First-principles data

r2SCAN run on Ti7CoCu8 (space group Pmm2), under uniaxial strain of -1.5% in the [001] direction finished: density of states within about 0.4 eV of the Fermi energy = 0.626 states/eV per atom, E_strain = 1.148 meV/atom, uniaxial stress (tension positive) = -1.571 GPa
SevenNet-l3i5 (machine-learned potential) run on Cu2ZnGaTe4 (space group I-4), under uniaxial strain of +1% in the [100] direction finished: volume = 28.0 Å³/atom
r2SCAN run on TaO2 (tantalum dioxide) (space group Fmm2) finished: density of states within about 0.2 eV of the Fermi energy = 0.537 states/eV per atom, mean magnitude of the group velocity on the Fermi surface = 2.446 10⁵ m/s
PBEsol run on LiIn5S4Se4 (space group P-42m) finished: average electron effective mass = 0.14 m_e
r2SCAN+D3(BJ) run on W2S3Se (space group R3m), R3m order with 5% unlike pairs finished: formation energy = -0.89 eV/atom
r2SCAN run on KTlInTiCl6 (space group R3), (11-20) plane strained biaxially by +2%, remaining dimensions unchanged finished: magnetization M = 0.10 Bohr magnetons per atom
SevenNet-0 (machine-learned potential) run on Zn3InBiSe6 (space group R3) finished: VRH shear modulus G = 11.53 GPa, Hill-averaged Young's modulus = 30.52 GPa, elastic modulus C11 = 53.87 GPa, elastic modulus C12 = 32.28 GPa, elastic modulus C13 = 14.24 GPa, elastic modulus C33 = 39.28 GPa
r2SCAN run on CaLaFe4Si4 (space group P4/mmm), at the lattice parameters of CaLaFe4Ge4 finished: density of states within about 0.2 eV of the Fermi energy = 0.865 states/eV per atom, VRH shear modulus G = 48.65 GPa, Hill-averaged Young's modulus = 110.2 GPa, elastic modulus C11 = 160.5 GPa, elastic modulus C12 = 20.02 GPa, elastic modulus C13 = 21.01 GPa
r2SCAN run on CrPd6In (space group P4/mmm), +1.5% strain along the [100] axis, no transverse cell relaxation finished: magnetization M = 0.00 Bohr magnetons per atom
PBEsol run on La2Cr2C3 (space group C2/m) finished: density of states within about 0.2 eV of the Fermi energy = 0.615 states/eV per atom
r2SCAN+D3(BJ) run on C12H12N2Te2 (space group P-1), pressurized to 2 GPa finished: a-axis lattice constant = 6.461 Å, b-axis length = 7.133 Å, unit-cell parameter c = 7.395 Å, D_calc = 2.605 g/cm3, mean nearest-neighbor separation = 1.215 Å, shortest bond length from N to its first coordination sphere = 1.333 Å
PBEsol run on LiLa2AuO2S2 (space group P-4m2) finished: compression modulus = 82 GPa
MACE-MPA-0 (machine-learned potential) run on Li2Cu2O3 (space group I4_1/amd) (remark: without LO-TO splitting) finished: highest optical phonon frequency at Γ = 673 cm-1
SevenNet-0 (machine-learned potential) run on Ti2GaC MAX phase (space group P6_3/mmc), biaxially strained by -3% in the (11-20) plane finished: E_strain = 19.50 meV/atom, average in-plane normal stress (+ tensile, − compressive) = -7.568 GPa
GLLB-SC run on Pb2CdZnSe4 (space group P3m1) finished: calculated smallest direct gap = 2.312 eV
LDA run on BaSrSn4 (space group P2/m) finished: density of states within about 0.2 eV of the Fermi energy = 0.100 states/eV per atom